Calculated properties

SevenNet-l3i5 (machine-learned potential) gives orthorhombic CsF$_7$Y$_2$ in No. 65 (remark: without LO-TO splitting) a highest zone-center phonon of 474 cm-1.
PBEsol gives tetragonal Mg$_2$P$_2$Sr in No. 139 a lowest optical phonon at the zone centre (negative if imaginary) of 56.30 cm⁻¹.
r2SCAN gives rhombohedral Al$_2$CZn in No. 166 a formation energy of 0.07 eV/atom.
MACE-MPA-0 (machine-learned potential) predicts that tetragonal Cr$_2$NPtW in No. 123 has a formation energy of -0.35 eV/atom.